According to PW91, HgGeBi2 [P3m1] (on the lattice of HgSiBi2) has a DOS within ~0.2 eV of E_F of 0.494 states/eV per atom and a ⟨v_F⟩ of 4.673 10⁵ m/s.
According to SevenNet-0 (machine-learned potential), HfTiSi₄ [Amm2] has a formation enthalpy of -0.59 eV/atom.
According to B3LYP, Ba₂ZrTiO₆ [Fm3̄m] (+0.5% isotropic strain within the (001) plane) has a computed minimum vertical band gap of 4.194 eV.
According to SCAN, HfWC₂ [R3̄m] has a DOS within ~0.2 eV of E_F of 0.261 states/eV per atom and a ⟨v_F⟩ of 6.446 10⁵ m/s.
When SrTe (Fm-3m) is measured, the refractive index is 2.367 (at 656 nm). At the GGA-PBE level, rock-salt SrTe [Fm-3m] shows an average ε_∞ of 5.942, a long-wavelength index of refraction (isotropic average) of 2.438 and a birefringence Δn (n_e − n_o) of 0.000.
Experimentally, MnGeN2 (Pna21) has an ordered moment of 3.5 μB (for Mn, 298 K). According to DFT-LDA, manganese germanium nitride [P3m1] (remark: not the ground state) has a DOS within ~0.2 eV of E_F of 0.516 states/eV per atom, a ⟨v_F⟩ of 2.388 10⁵ m/s, a spin polarization ratio near the Fermi energy of -53.33 % and a maximum site-projected spin moment of 2.016 μ_B.
At the PET-OMat-S (machine-learned potential) level, Pd₄GeSi₃ [Pm] shows a formation enthalpy of -0.50 eV/atom.
According to rVV10, VSnS₄ [P3m1] has a maximum site-projected spin moment of 1.086 μ_B.